Calculated properties

| formula | symmetry | case | theory | remark | result |
|---|---|---|---|---|---|
| In3AlAs4 | P-43m | S on As's site, an ordered alloy | r2SCAN+rVV10 with HSE06 band edges | this method missed its lab check | highest thermodynamically stable charge state 1 e; minimum stable charge state 0.00 e |
| gaseous RuF2(OH) | - | name: difluoro(hydroxo)ruthenium | ωB97M-V//ωB97X-D3(BJ) | - | relative electronic energy of the doublet state (quartet = 0) 0.15 eV |
| the gas-phase ligand exchange Ti(CH3)Cl3 + Si2H6 → TiHCl3 + CH3SiH2SiH3 | - | - | transition-state theory with Eckart tunneling on r2SCAN-D4//ωB97X-D3(BJ) | not checked against measurements | base-10 logarithm of the limiting high-pressure rate constant k∞ in cm³ molecule⁻¹ s⁻¹ at 100 °C -30.4; base-10 logarithm of the limiting high-pressure rate constant k∞ in cm³ molecule⁻¹ s⁻¹ at 200 °C -27.2; base-10 logarithm of the limiting high-pressure rate constant k∞ in cm³ molecule⁻¹ s⁻¹ at 300 °C -25.1; base-10 logarithm of the limiting high-pressure rate constant k∞ in cm³ molecule⁻¹ s⁻¹ at 400 °C -23.7 |
| intermediate in the aqueous oxidation of the Ge-Si bond of Ge(GeH3)2(OH)-SiH3 (a cluster model of SiGe) by peracetic acid | - | 3 further explicit waters, etchant at 1 mol/L, multistep oxidation; at this point: with the bond whole | B3LYP-D4/C-PCM | - | Ge(central)–Si(leaving) bond length 2.417 angstrom |
| amorphous In-Ga-Zn oxide (In:Ga:Zn = 3:1:1) | - | O atom (bonded to 4 In at 2.10 to 2.28 Å), defect-free, quenched sample 2 | r2SCAN meta-GGA | such values missed their lab check; a learned potential made the glass | NQCC C_Q for ¹⁷O 2.77 MHz; asymmetry parameter η of the electric field gradient tensor 0.41 |
| SrZn5 | Pnma, #62 | structure optimized with r2SCAN, axes chosen so that a > c > b | PBEsol + Boltzmann transport with a constant mean free path | not checked against measurements | transverse orbital magnetoresistance ratio averaged over three axes for field times mean free path of 100 T nm 5.6 %; transverse orbital magnetoresistance ratio averaged over three axes for field times mean free path of 1000 T nm 99 %; longitudinal Lorentz-force magnetoresistance Δρ/ρ0 (three-axis mean, B × mean free path = 100 T nm) 3.1 %; longitudinal Lorentz-force magnetoresistance Δρ/ρ0 (three-axis mean, B × mean free path = 1000 T nm) 40 % |
| clean Mo(110) | - | bis(ethylbenzene)molybdenum adsorbed on a full inhibitor layer of pyridine (bound by pyridine → C5H4N* + ½ H2; 4.6 per nm²), less one molecule per cell,, 1.54 nm² periodic slab model | r2SCAN+rVV10 | - | closest H···H contact between the adsorbed molecule and the inhibitor layer 2.21 angstrom; height of the precursor Mo atom above the topmost heavy atom of the undisturbed layer 3.9 angstrom; total Bader charge of the adsorbed molecule 0.00 e |
| O-deficient orthorhombic Pca2_1 Hf0.5Zr0.5O2 with uncompensated vacancies on 6.25% of the O sites | - | stress-free, Hf16Zr16O60 SQS supercell, one configuration | HSE06 hybrid DFT | not checked against measurements | a lattice parameter 5.248 angstrom; unit-cell edge b 5.048 angstrom; lattice constant c 5.037 angstrom |
| a-C:H (36 at.% H, C96H54) | - | one N2 molecule | r2SCAN+rVV10 | not checked against measurements; the glass is a bond-switching model; for the intact gas, which may also react with the glass | energy of solution at the energetically preferred site (w.r.t. the free gas, negative means bound, median of 5 model cells) -0.30 eV; ΔE_sol with ZPE (most stable site, relative to the free gas, < 0 if bound, median of 5 cells) -0.28 eV |
| 4H-carborundum | - | V_Si, 4H structure, k site of the Si sublattice, defect charge +2, 1e20 defects per cm³, phonon-carrier scattering excluded | r2SCAN + T-matrix and Boltzmann transport | this method missed its lab check on dopants that give free carriers; the defect's scattering is probably a little low; the change in the bonds probably reaches beyond the atoms calculated; rough, as its electronic state depends on the k-points; a lower structure may have been missed; this charge state may not be the stable one; sensitive to a small gap between the defect's levels | average inverse phonon lifetime due to defects at 2 THz 1.6 ns⁻¹; average inverse phonon lifetime due to defects at 3 THz 8.2 ns⁻¹; average inverse phonon lifetime due to defects at 4 THz 27 ns⁻¹; average inverse phonon lifetime due to defects at 6 THz 150 ns⁻¹; average inverse phonon lifetime due to defects at 8 THz 260 ns⁻¹; average inverse phonon lifetime due to defects at 12 THz 160 ns⁻¹ |
| amorphous gallium zinc oxide (Ga:Zn = 2:1 in atomic ratio) with interstitial hydrogen | - | Ga–H configuration (1.59 Å), 2.40 Å between H and the closest O, charge state q = -1 | r2SCAN meta-GGA | a learned potential made the glass; this method's wavenumbers just missed their lab check | highest H vibrational frequency in the harmonic approximation 1816 cm^-1; Bader charge of H -0.44 e |
| a free-standing (111) film of 5 cation layers cut from monoclinic (P21/c) HfO2 | - | in-plane lattice relaxed, with areas as cut, bare | r2SCAN+rVV10 | not checked against measurements | average bond distance in metal layer 1 counting inward from the surface (mean of top and bottom) 2.093 angstrom; average bond distance in metal layer 2 counting inward from the surface (mean of top and bottom) 2.112 angstrom; average bond distance in metal layer 3 counting inward from the surface (mean of top and bottom) 2.112 angstrom |
| titanium disilicide (TiSi2) | Fddd, #70 | V_Ti–C complex | PBEsol on rescaled r2SCAN geometries | not checked against measurements | log10 of the vacancy concentration per host atom required to trap 50% of the C at 100 °C -7.2; log10 of the vacancy concentration per host atom required to trap 50% of the C at 400 °C -4.3; log10 of the vacancy concentration per host atom required to trap 50% of the C at 800 °C -3.0 |
| α-cristobalite SiO2(101) surface with 4.9 single silanol groups per nm² | - | C atom (in a molecule with no bond to the surface; bonded to 2 H, C and S) of intact adsorbed BuSH, adsorbate coverage of 0.61 per nm² | HSE06 ΔSCF on r2SCAN+rVV10 geometries | not checked against measurements | core-level C 1s binding-energy shift (relative to C bonded to 2 H, C and S in gaseous BuSH) -0.29 eV |
| O at an interstitial site in low-density amorphous InGaZnO4, ρ = 5.24 g cm⁻³ | - | charge -1, with O bonded to Zn at 2.03 Å, Ga at 2.08 Å, In at 2.15 Å | r2SCAN meta-GGA | a learned potential made the glass | net Bader charge of that oxygen atom -0.97 e |
| added Al atom in a-Ru70Ta30 | - | geometry-optimized from the largest cavities, site average | r2SCAN meta-GGA | not checked against measurements; a learned potential made the glass | solution energy relative to bulk Al -0.75 eV; dissolution energy at the saddle point of the lowest-barrier hop, relative to bulk Al 0.57 eV |